First-principles data

gaseous Sr(C5Me5)⁻, singlet, anion of: (pentamethylcyclopentadienyl)strontium by ωB97X-D3(BJ) → center–ligand internuclear distance R(Sr–C) 2.826 Å
gaseous SrEt2 by PBE0-D3(BJ) → coordination bond length Sr-C, central atom to ligand 2.482 Å, IAO atomic charge at the Sr center 1.74 e, Bader charge of the central Sr atom 1.47 e